Calculated properties

Compound  System  Method  Lowest Wiberg bond order from Ti to the ligand's phenolic O  Highest Wiberg bond order from Ti to the ligand's phenolic O  Lowest Wiberg bond order from Ti to hydroxide  Highest Wiberg bond order from Ti to hydroxide  Wiberg bond order from Ti to water
aqueous [Ti(C6H4O2)(OH)3(H2O)]⁻  distorted octahedral, singlet, ligand bound by 2 phenolic O; ligand, in any protonation state: catecholate  ωB97M-V/SMD//B3LYP-D4 with no outer waters  0.55  0.61  0.84  0.88  0.18